Calculated properties

At the DFT-PBEsol level, Ge4NiPd2Zr (Pm) shows a formation energy from the elements of -0.41 eV/atom.

At the DFT (r2SCAN) level, ordered InP0.5As0.25Sb0.25 (Cm) shows a lowest Γ-point phonon frequency excluding acoustic modes (imaginary reported as negative) of 40.48 cm-1.

According to HSE06@PBE, ordered In0.25Ga0.25Al0.5N (P3m1) (under uniaxial strain of +1% in the [1-100] direction) has a computed lowest direct bandgap of 2.386 eV.

According to PBE+D3(BJ), InGa3S4 (P3m1) has a V/N of 22.6 Å3/atom.